Within AM05, the point defect Si_{W} in MoPt2-type WPt2 (site fraction 1/9) (remark: doubtful: it includes the strain energy of another functional's geometry) is found to have a substitution energy of 0.3 eV.

K substituting for Sr in SrCa7 [Fm-3m] (1 in 4) was studied in rev-vdW-DF2 (remark: doubtful: it includes the strain energy of another functional's geometry), where its substitution energy equals 0.6 eV.

Within DFT (r2SCAN), W substituting for Cr in CrMnRh4Al2 [P4/mmm] (1 in 4) is found to have a substitution energy of 0.3 eV.

Hf substituting for Mo in NbMo2Si6 [C222] (1 in 8) was studied in DFT-PBEsol, where its substitution energy equals 0.1 eV.

The point defect In_{Mg} in Ca-Mg-Cu compound CaMgCu [Pbcm, No. 57] (site fraction 1/8) was studied in r2SCAN+D3(BJ), where its substitution energy equals -0.8 eV.

Within MACE-MPA-0 (machine-learned potential), the point defect Sc_{Hf} in Hf-Ta-Mn compound HfTaMn2 [P4/mmm, No. 123] (site fraction 1/8) is found to have a substitution energy of 0.6 eV.

The point defect Bi_{Te} (site 2 of 2) in Ge8SSe5Te2 [Pm, No. 6] (site fraction 1/4) was studied in SCAN (remark: doubtful: it includes the strain energy of another functional's geometry), where its substitution energy equals 1.4 eV.

The point defect S_{As} (site 2 of 5) in Ga3Al3PAs5 [P1, No. 1] (site fraction 1/10) was studied in PET-OMat-S (machine-learned potential), where its substitution energy equals -0.3 eV.

Within DFT (r2SCAN), the point defect Zn_{Pd} (next to 2 Mg, 4 Mn and 6 Pd) in Mg-Mn-Pd compound MgMn2Pd5 [C2/m, No. 12] (site fraction 1/20) is found to have a substitution energy of 0.3 eV.

Within WC, Mn substituting for Fe in MgFe2O4 [P2/m] (1 in 8) (remark: doubtful: it includes the strain energy of another functional's geometry) is found to have a substitution energy of -0.3 eV.

Within r2SCAN+D3(BJ), the point defect Si_{N} (next to 4 In and 2 Sc) in yttrium scandium indium nitride YSc2In3N6 [Pmmm, No. 47] (site fraction 1/24) (remark: doubtful: it includes the strain energy of another functional's geometry) is found to have a substitution energy of 5.3 eV.

The point defect Sr_{Rb} (site 2 of 2) in rubidium thorium tin sulfide Rb2ThSnS4 [P2/m, No. 10] (site fraction 1/8) was studied in PET-OMat-S (machine-learned potential), where its substitution energy equals -0.1 eV.

Within PET-OMat-S+D3(BJ) (machine-learned potential), Cu substituting for Al in β-Al2TiO5 [Cmcm] (1 in 12) is found to have a substitution energy of 7.3 eV.

The point defect Ag_{Pt} in ruthenium platinum palladium silicide Ru3PtPd2Si3 [Pm, No. 6] (site fraction 1/4) was studied in DFT (r2SCAN), where its substitution energy equals 1.8 eV.

Within SevenNet-l3i5 (machine-learned potential), La substituting for Sr (14-fold site) in Sr5Bi3 [P63/mcm] (1 in 20) is found to have a substitution energy of 0.1 eV.

Within DFT-PBEsol, the point defect Si_{Ge} (site 2 of 3) in titanium tantalum germanide Ti3Ta3Ge4 [C2, No. 5] (site fraction 1/12) is found to have a substitution energy of -0.5 eV.

Within hybrid DFT (HSE06), the point defect Y_{Sc} (next to 2 Cu and 10 Si) in scandium copper silicide Sc2CuSi3 [Fmmm, No. 69] (site fraction 1/12) (remark: doubtful: it includes the strain energy of another functional's geometry) is found to have a substitution energy of -0.3 eV.

Within DFT (r2SCAN), the point defect Sb_{Cr} in chromium nitride [I4/mmm, No. 139] (site fraction 1/16) (remark: doubtful) is found to have a substitution energy of 5.0 eV.

Within WC, the point defect Cu_{Pd} in K2PdF3Cl [Amm2, No. 38] (site fraction 1/4) (remark: doubtful: it includes the strain energy of another functional's geometry) is found to have a substitution energy of -0.3 eV.

The point defect Al_{Si} (6-fold site) in titanium cobalt silicide TiCoSi4 [R-3m, No. 166] (site fraction 1/16) was studied in DFT-PBEsol, where its substitution energy equals 0.2 eV.

Within DFT-PBEsol, the point defect P_{S} (site 3 of 3) in Sc8Se3S4 [C2/m, No. 12] (site fraction 1/8) is found to have a substitution energy of 0.6 eV.

Within r2SCAN+D3(BJ)-ATM+SOC, the point defect Ga_{Hg} (site 3 of 4) in Hg4Zn3Se2Te5 [Cm, No. 8] (site fraction 1/12) (remark: doubtful: it includes the strain energy of another functional's geometry) is found to have a substitution energy of 0.0 eV.

Within r2SCAN+D3(BJ), the point defect S_{As} in Sr2CaNAs [Imma, No. 74] (site fraction 1/6) is found to have a substitution energy of -0.3 eV.

The point defect Bi_{Sn} in a sheet of titanium nickel tin sulfide TiNiSnS3 (site fraction 1/6) was studied in optB86b-vdW (remark: doubtful: it includes the strain energy of another functional's geometry), where its substitution energy equals 0.5 eV.